Computed values

## InTaSe2(11-20) slab (space group #187), 10.2 Å slab
GGA-PBEsol results
E_vac − E_F: 4.24 eV

## ordered AlP0.5As0.25Sb0.25(010) slab (space group #8), 4.1 Å slab
GGA-PBEsol results
remark: doubtful: it includes the strain energy of another functional's geometry
E_surf: 0.63 J/m2

## ordered CdSe0.5Te0.5 (space group #156), Te-site P, substituted fraction x = 1/9
r²SCAN results
remark: doubtful: it includes the strain energy of another functional's geometry
ΔE_sub: 1.62 eV

## ZrS, (110)-oriented film, thickness ~8 Å, P replacing the outermost S atoms
GGA-PBEsol results
DOS near E_F (about ±0.2 eV): 0.551 states/eV per atom

## NbAlO4(010) slab (space group #60), 16.9 Å slab
GGA-PBE results
conduction band minimum below the vacuum level: 4.13 eV

## ordered PbS0.6Se0.4(010) slab (space group #71), 12.2 Å slab
TPSS results
conduction band minimum below the vacuum level: 3.13 eV

## ordered Hf0.5Zr0.25Ti0.25S2 (space group #10), 2D form, 3 ML
PBE+D3(BJ) results
orientationally averaged effective hole mass (harmonic average): 0.233 mₑ

## ordered Ta0.5Nb0.5SF2 (space group #123), neutral Nb vacancy, supercell size: 32 atoms
GGA-PBEsol results
average outward displacement of the defect's nearest neighbors: 0.154 Å
largest displacement of a host atom: 0.183 Å